Q: What does DFT-PBEsol give for Cs2N3I (P4/mbm)?
A: The C33 is 23.90 GPa, the C44 is 8.35 GPa, the Hill-averaged Poisson ratio is 0.263, the longitudinal sound velocity vl (polycrystalline) is 2.520 km/s, the polycrystalline shear wave velocity is 1.429 km/s and the Debye characteristic temperature from elastic data is 153.7 K.

Task: estimate the DFT-PBEsol result for Ta4RhSi (I422).
Answer: C33 355.9 GPa, C44 103.2 GPa, Hill-averaged Poisson ratio 0.327, longitudinal sound velocity vl (polycrystalline) 4.949 km/s, polycrystalline shear wave velocity 2.508 km/s and Debye characteristic temperature from elastic data 330.0 K

Task: estimate the DFT-PBEsol result for Rb3Cl2Br (P-3m1).
Answer: C33 21.93 GPa, C44 12.33 GPa, Hill-averaged Poisson ratio 0.285, longitudinal sound velocity vl (polycrystalline) 2.920 km/s, polycrystalline shear wave velocity 1.602 km/s and Debye characteristic temperature from elastic data 160.1 K

Q: What does DFT-PBEsol give for ScOF (R-3m)?
A: The C33 is 174.7 GPa, the C44 is 104.5 GPa, the Hill-averaged Poisson ratio is 0.318, the longitudinal sound velocity vl (polycrystalline) is 7.665 km/s, the polycrystalline shear wave velocity is 3.964 km/s and the Debye characteristic temperature from elastic data is 599.4 K.

Q: What does DFT-PBEsol give for SiGe (P-4m2)?
A: The C33 is 136.1 GPa, the C44 is 67.15 GPa, the Hill-averaged Poisson ratio is 0.223, the hardness (Vickers, empirical estimate) is 8.375 GPa, the longitudinal sound velocity vl (polycrystalline) is 6.318 km/s and the polycrystalline shear wave velocity is 3.771 km/s.

Q: What does DFT-HSE06 give for Pb2BO3Br (P321)?
A: The C33 is 36.10 GPa, the C44 is 11.19 GPa, the Hill-averaged Poisson ratio is 0.298, the longitudinal sound velocity vl (polycrystalline) is 2.863 km/s, the polycrystalline shear wave velocity is 1.537 km/s and the Debye characteristic temperature from elastic data is 184.6 K.

Task: estimate the DFT-PBEsol result for TiPd2O6 (P-31m).
Answer: C33 237.3 GPa, C44 148.7 GPa, Hill-averaged Poisson ratio 0.295, longitudinal sound velocity vl (polycrystalline) 7.555 km/s, polycrystalline shear wave velocity 4.072 km/s and Debye characteristic temperature from elastic data 621.8 K

Q: What does PBEsol0+SOC give for K2TiWN4 (I-4)?
A: The C33 is 84.39 GPa, the C44 is 25.98 GPa, the Hill-averaged Poisson ratio is 0.296, the longitudinal sound velocity vl (polycrystalline) is 4.802 km/s, the polycrystalline shear wave velocity is 2.585 km/s and the Debye characteristic temperature from elastic data is 334.7 K.

Task: estimate the DFT-PBEsol result for Hf5Pt4Au (P4/mmm) (on the lattice of Ti5Pt4Au).
Answer: C33 532.6 GPa, C44 176.9 GPa, Hill-averaged Poisson ratio 0.343, longitudinal sound velocity vl (polycrystalline) 4.902 km/s, polycrystalline shear wave velocity 2.396 km/s and Debye characteristic temperature from elastic data 323.5 K

Q: What does DFT-r2SCAN give for AgCu2AlTe4 (I-42m)?
A: The C33 is 63.24 GPa, the C44 is 13.69 GPa and the Hill-averaged Poisson ratio is 0.415.

Task: estimate the DFT-PBEsol result for HfZrAsP (P-6m2).
Answer: C33 248.4 GPa, C44 135.4 GPa, Hill-averaged Poisson ratio 0.253, longitudinal sound velocity vl (polycrystalline) 5.512 km/s, polycrystalline shear wave velocity 3.168 km/s and Debye characteristic temperature from elastic data 395.6 K

Q: What does DFT-PBEsol give for Y4Zn2Al (R-3m)?
A: The C33 is 98.80 GPa, the C44 is 25.10 GPa, the Hill-averaged Poisson ratio is 0.295, the longitudinal sound velocity vl (polycrystalline) is 4.100 km/s, the polycrystalline shear wave velocity is 2.209 km/s and the Debye characteristic temperature from elastic data is 254.2 K.

Task: estimate the DFT-PBEsol result for RbIBr6 (R-3m).
Answer: C33 25.38 GPa, C44 11.92 GPa, median optical transition energy 0.953 eV, Hill-averaged Poisson ratio 0.283, longitudinal sound velocity vl (polycrystalline) 2.127 km/s and polycrystalline shear wave velocity 1.169 km/s

Q: What does DFT-r2SCAN give for Zr4SnC2Se (P-6m2)?
A: The C33 is 273.0 GPa, the C44 is 107.3 GPa, the Hill-averaged Poisson ratio is 0.229, the longitudinal sound velocity vl (polycrystalline) is 6.207 km/s, the polycrystalline shear wave velocity is 3.682 km/s and the Debye characteristic temperature from elastic data is 469.1 K.

Q: What does DFT-HSE06 give for TiGaCl6 (R-3)?
A: The C33 is 71.94 GPa, the C44 is 29.45 GPa, the Hill-averaged Poisson ratio is 0.145, the longitudinal sound velocity vl (polycrystalline) is 4.353 km/s, the polycrystalline shear wave velocity is 2.806 km/s and the Debye characteristic temperature from elastic data is 324.4 K.

Task: estimate the DFT-r2SCAN result for WPt2Al4 (R-3m).
Answer: C33 290.3 GPa, C44 70.38 GPa, Hill-averaged Poisson ratio 0.315, longitudinal sound velocity vl (polycrystalline) 5.116 km/s, polycrystalline shear wave velocity 2.659 km/s and Debye characteristic temperature from elastic data 354.4 K

Q: What does DFT-HSE06 give for Mg2SiTe4 (I-42m)?
A: The C33 is 29.10 GPa, the C44 is 16.68 GPa, the Hill-averaged Poisson ratio is 0.310, the longitudinal sound velocity vl (polycrystalline) is 3.076 km/s, the polycrystalline shear wave velocity is 1.615 km/s and the Debye characteristic temperature from elastic data is 165.0 K.

Q: What does DFT-r2SCAN give for GaAsS4 (I-4) (on the lattice of InAsS4)?
A: The C33 is 35.53 GPa, the C44 is 20.32 GPa, the Hill-averaged Poisson ratio is 0.152, the longitudinal sound velocity vl (polycrystalline) is 3.387 km/s, the polycrystalline shear wave velocity is 2.170 km/s and the Debye characteristic temperature from elastic data is 238.5 K.

Q: What does DFT-HSE06 give for BaYSe2Cl (P4/mmm)?
A: The C33 is 115.7 GPa, the C44 is 13.48 GPa, the Hill-averaged Poisson ratio is 0.282, the longitudinal sound velocity vl (polycrystalline) is 4.262 km/s, the polycrystalline shear wave velocity is 2.346 km/s and the Debye characteristic temperature from elastic data is 247.0 K.

Q: What does DFT-PBEsol give for SrMgLiSi2 (P42/mmc) (on the lattice of SrMgZnSi2)?
A: The C33 is 104.4 GPa, the C44 is 55.37 GPa, the Hill-averaged Poisson ratio is 0.216, the longitudinal sound velocity vl (polycrystalline) is 6.313 km/s, the polycrystalline shear wave velocity is 3.797 km/s and the Debye characteristic temperature from elastic data is 458.5 K.

Task: estimate the DFT-PBEsol result for Rb2GeH5F (I4mm).
Answer: C33 24.81 GPa, C44 8.83 GPa, Hill-averaged Poisson ratio 0.287, longitudinal sound velocity vl (polycrystalline) 3.034 km/s, polycrystalline shear wave velocity 1.657 km/s and Debye characteristic temperature from elastic data 221.9 K

Task: estimate the DFT-HSE06 result for SrPb2Te3 (P-3m1).
Answer: C33 59.31 GPa, C44 35.77 GPa, Hill-averaged Poisson ratio 0.250, longitudinal sound velocity vl (polycrystalline) 3.212 km/s, polycrystalline shear wave velocity 1.854 km/s and Debye characteristic temperature from elastic data 186.1 K

Q: What does DFT-HSE06 give for MoNi7 (P-6m2)?
A: The C33 is 405.1 GPa, the C44 is 60.62 GPa, the Hill-averaged Poisson ratio is 0.342, the longitudinal sound velocity vl (polycrystalline) is 5.971 km/s, the polycrystalline shear wave velocity is 2.929 km/s and the Debye characteristic temperature from elastic data is 440.8 K.

Q: What does DFT-r2SCAN give for La3Si2C2 (I4/mmm)?
A: The C33 is 139.6 GPa, the C44 is 19.08 GPa, the Hill-averaged Poisson ratio is 0.318, the longitudinal sound velocity vl (polycrystalline) is 4.674 km/s, the polycrystalline shear wave velocity is 2.415 km/s and the Debye characteristic temperature from elastic data is 288.7 K.

Q: What does DFT-PBEsol give for Pd5Ag2Se (I4mm)?
A: The C33 is 243.1 GPa, the C44 is 35.90 GPa and the Hill-averaged Poisson ratio is 0.408.

Task: estimate the DFT-r2SCAN result for RbCdInCl6 (P312).
Answer: C33 14.76 GPa, C44 7.53 GPa, Hill-averaged Poisson ratio 0.325, longitudinal sound velocity vl (polycrystalline) 2.901 km/s, polycrystalline shear wave velocity 1.478 km/s and Debye characteristic temperature from elastic data 156.1 K

Task: estimate the DFT-PBEsol result for Cs2NiH5 (P4/mmm).
Answer: C33 41.87 GPa, C44 18.03 GPa, highest Gamma-point phonon wavenumber of the calculated cell 1797 cm^-1, Hill-averaged Poisson ratio 0.233, longitudinal sound velocity vl (polycrystalline) 3.218 km/s and polycrystalline shear wave velocity 1.900 km/s

Task: estimate the DFT-r2SCAN result for NbIrCo (P63/mmc).
Answer: C33 518.8 GPa, C44 108.6 GPa, Hill-averaged Poisson ratio 0.306, longitudinal sound velocity vl (polycrystalline) 5.735 km/s, polycrystalline shear wave velocity 3.035 km/s and Debye characteristic temperature from elastic data 420.9 K

Task: estimate the DFT-PBEsol result for GaTlF6 (R-3).
Answer: C33 75.71 GPa, C44 42.23 GPa, Hill-averaged Poisson ratio 0.174, longitudinal sound velocity vl (polycrystalline) 3.172 km/s, polycrystalline shear wave velocity 1.992 km/s and Debye characteristic temperature from elastic data 274.1 K

Q: What does DFT-HSE06 give for Ba5Sb2OSe (P4/mmm)?
A: The C33 is 67.36 GPa, the C44 is 18.73 GPa, the Hill-averaged Poisson ratio is 0.250, the longitudinal sound velocity vl (polycrystalline) is 3.573 km/s, the polycrystalline shear wave velocity is 2.063 km/s and the Debye characteristic temperature from elastic data is 204.5 K.

Q: What does DFT-r2SCAN give for Sc2LiCu2 (I4/mmm) (on the lattice of Sc2PtCu2)?
A: The C33 is 134.1 GPa, the C44 is 38.29 GPa, the Hill-averaged Poisson ratio is 0.329, the longitudinal sound velocity vl (polycrystalline) is 5.288 km/s, the polycrystalline shear wave velocity is 2.668 km/s and the Debye characteristic temperature from elastic data is 353.4 K.

Task: estimate the DFT-r2SCAN result for Nb3AlN2 (P63/mmc).
Answer: C33 349.1 GPa, C44 133.4 GPa, Hill-averaged Poisson ratio 0.307, longitudinal sound velocity vl (polycrystalline) 7.018 km/s, polycrystalline shear wave velocity 3.706 km/s and Debye characteristic temperature from elastic data 522.8 K